Computed values

Calculations on the reaction Mo(C6H6)(CO)2* → Mo(CO)2* + C6H6* on Mo(110) with r2SCAN+rVV10//rev-vdW-DF2 (remark: the same calculation in rev-vdW-DF2 missed its lab check; a much lower path may exist; DFT didn't follow the whole path) yield a reaction barrier measured from the adsorbed reactant of 2.33 eV.

Calculations on an In atom (bonded to 5 O; 3.04 Å from the defect) at interstitial H (charge +1; as a hydroxyl; nearest metals Ga at 2.4 Å, In at 2.5 Å, In at 2.7 Å, In at 2.9 Å and In at 3.0 Å) in amorphous-phase InGaZnO₄ with LAK on r2SCAN geometries (remark: such values missed their lab check, which had only other elements; a learned potential made the glass; the sign means little, as η is near 1) yield a ¹¹⁵In quadrupolar coupling constant C_Q of -158 MHz.

With transition-state theory on optB88-vdW//r2SCAN+rVV10 (no better than guessing on published processes), we obtain for the initial uptake of AsH3 with no inhibitor on H/Si(100)-(2×1) (1 H per dimer atom) vs a-SiO₂ (OH density 4.1 nm⁻²) (at 10 Pa precursor) (remark: r2SCAN+rVV10 missed its lab check on sticking probabilities; first steps on ideal surfaces, not a film's selectivity; one patch of a glass that a learned potential made; the limits are for a further step that takes 1 s or no time; the slab has a lower form; this approach missed its lab check on selectivity) a lower-bound log10 uptake selectivity (rate on H-terminated Si over rate on SiO₂) at 400 °C of 1.8, a lower-bound log10 uptake selectivity (rate on H-terminated Si over rate on SiO₂) at 500 °C of 1.4, a lower-bound log10 uptake selectivity (rate on H-terminated Si over rate on SiO₂) at 600 °C of 0.7, a log10 uptake rate ratio (H-terminated Si/SiO₂, 400 °C, upper bound) of 3.8, a log10 uptake rate ratio (H-terminated Si/SiO₂, 500 °C, upper bound) of 3.1 and a log10 uptake rate ratio (H-terminated Si/SiO₂, 600 °C, upper bound) of 2.2.

With rev-vdW-DF2, we obtain for the band of the symmetric Si-H stretch of SiH3 bonded to Ge (one mode per cell) at the reacting site before the step SiH3* → SiH* + H2(g) (at two bonded surface atoms (Ge-SiH3 and Ge-H)) on otherwise hydrogen-covered silicon (110) face (supercell cross-section 1.3 nm²) an avg. bond length (stretching bonds) of 1.498 Å.

With r2SCAN+rVV10, we obtain for wurtzite GaN alloyed with Dy at 4.17% of the cation sites (stress-free, Ga₄₆Dy₂N₄₈ SQS supercell, one configuration) a mass density of 6.300 g/cm^3, an effective polar phonon frequency perpendicular to the c axis of 547 cm^-1 and an effective polar phonon frequency along c of 519 cm^-1.

With LAK ΔSCF on r2SCAN geometries, we obtain for a Ga atom (neighbours O at 1.76, 1.85 and 1.90 Å; H at 1.56 Å; nearest metal Ga at 3.10 Å; 1.56 Å from the defect) at an O vacancy holding two H (charge +2; as one H on metal and a hydroxyl; the missing O was bonded to 4 Ga; nearest metals Ga at 1.8 Å, Ga at 2.1 Å, Ga at 2.2 Å, Ga at 2.4 Å and Ga at 3.3 Å) in amorphous-phase Ga₂O₃ (remark: not checked against measurements; a learned potential made the glass; without the cell's charged background, about 0.2 eV higher per unit of positive charge) a ΔE_B(Ga 2p) with respect to the pristine-film Ga average of -0.06 eV.

With r2SCAN-D4//ωB97X-D3(BJ), we obtain for the ligand redistribution GeCl₄(g) + BH₃(g) → GeHCl₃(g) + BH₂Cl(g) (remark: not checked against measurements) an enthalpy change of the reaction at 298 K of -42.6 kJ/mol.

Calculations on aluminum substituting for gallium together with added hydrogen near the amorphous Al₂O₃/amorphous InGaZnO₄ interface (6.3 Å deep in a-InGaZnO₄, measured from interface 1) with r2SCAN meta-GGA (remark: one site in one model; shallow levels aren't counted; includes a wider rearrangement of the stack) yield a q for E_VBM ≤ E_F ≤ E_CBM in a-InGaZnO₄ of 1 e.

Calculations on the W vacancy at the 1/2⟨111⟩ 71° mixed dislocation in wolfram [No. 229] (b = 1/2⟨111⟩, line direction ⟨111⟩, slip plane (110), defect spacing of 8.2 Å along the line) with r2SCAN on PBEsol geometries (remark: this method missed its lab check) yield a binding energy to the dislocation (positive = attractive) of 2.15 eV.

Calculations on the reaction InHF(g) + e⁻ → InF(g) + H⁻(g) with r2SCAN-D4//ωB97X-D3(BJ) (remark: not checked against measurements) yield a reaction threshold energy from thermochemistry at 0 K of 0.17 eV.

Calculations on thermal ALD of IrAl on Al/Ir-terminated IrAl(110) from Ir(acac)(CO)2, then Al(CH3CH(CH2)CH3)3 (doses: 10 Pa for 2 s then 100 Pa for 10 s, with 5 s purges, acac: acetylacetonate) with a mean-field microkinetic model on r2SCAN+rVV10//rev-vdW-DF2 (worse than guessing on published processes) (remark: this model missed its lab check; growth from the precursor alone may be false; the model has no sink for the precursor's carbon, so any that stays limits growth; no growth of IrAl, with solid C favoured; that may be false, as this functional puts deposition too far uphill) yield a net growth per cycle (GPC) of Al at 100 °C of 0.00 atoms/nm², a net growth per cycle (GPC) of Ir at 100 °C of 0.00 atoms/nm², a net growth per cycle (GPC) of Al at 200 °C of 0.00 atoms/nm², a net growth per cycle (GPC) of Ir at 200 °C of 0.00 atoms/nm², a net growth per cycle (GPC) of Al at 400 °C of 0.00 atoms/nm² and a net growth per cycle (GPC) of Ir at 400 °C of 0.00 atoms/nm².

With r2SCAN meta-GGA, we obtain for Al₀.₆₇Sc₀.₃₃N with 8.33% cation-site La doping in the layered-hexagonal (h-BN-type) phase, layers held planar (pinned to the wurtzite polymorph's (0001) surface mesh, biaxial in-plane strain of +1%, cation disorder from a single Al₂₈Sc₁₆La₄N₄₈ SQS) (remark: not checked against measurements) an a of 3.367 Å and a unit-cell parameter c of 4.661 Å.